gaseous Cu(NH2)(acac) (name: (acetylacetonato)(amido)copper) was studied in G0W0@ωB97X-D3(BJ)//ωB97X-D3(BJ) (remark: not checked against measurements), where its negative of the energy of occupied level 31 relative to vacuum, counted from the highest, degenerate levels grouped equals 15.9 eV, its negative of the energy of occupied level 32 relative to vacuum, counted from the highest, degenerate levels grouped equals 16.2 eV, its negative of the energy of occupied level 33 relative to vacuum, counted from the highest, degenerate levels grouped equals 16.4 eV, its negative of the energy of occupied level 34 relative to vacuum, counted from the highest, degenerate levels grouped equals 16.6 eV, its negative of the energy of occupied level 35 relative to vacuum, counted from the highest, degenerate levels grouped equals 17.8 eV and its negative of the energy of occupied level 36 relative to vacuum, counted from the highest, degenerate levels grouped equals 19.3 eV.
gaseous Ir(hfac)(CO) (name: carbonyl(hexafluoroacetylacetonato)iridium) was studied in G0W0@ωB97X-D3(BJ)//ωB97X-D3(BJ) (remark: not checked against measurements), where its negative of the energy of occupied level 31 relative to vacuum, counted from the highest, degenerate levels grouped equals 34.6 eV and its negative of the energy of occupied level 32 relative to vacuum, counted from the highest, degenerate levels grouped equals 38.6 eV.
Within G0W0@ωB97X-D3(BJ)//ωB97X-D3(BJ), gaseous Ir(hfac)(cod) (name: (1,5-cyclooctadiene)(hexafluoroacetylacetonato)iridium) (remark: not checked against measurements) is found to have a negative of the energy of occupied level 31 relative to vacuum, counted from the highest, degenerate levels grouped of 18.5 eV, a negative of the energy of occupied level 32 relative to vacuum, counted from the highest, degenerate levels grouped of 19.8 eV, a negative of the energy of occupied level 33 relative to vacuum, counted from the highest, degenerate levels grouped of 20.4 eV, a negative of the energy of occupied level 34 relative to vacuum, counted from the highest, degenerate levels grouped of 21.0 eV, a negative of the energy of occupied level 35 relative to vacuum, counted from the highest, degenerate levels grouped of 21.6 eV and a negative of the energy of occupied level 36 relative to vacuum, counted from the highest, degenerate levels grouped of 22.1 eV.
gaseous IrCp(thf) (name: (cyclopentadienyl)(tetrahydrofuran)iridium) was studied in G0W0@ωB97X-D3(BJ)//ωB97X-D3(BJ) (remark: not checked against measurements; a ground state's spin is unsure), where its negative of the energy of occupied level 31 relative to vacuum, counted from the highest, degenerate levels grouped equals 32.7 eV.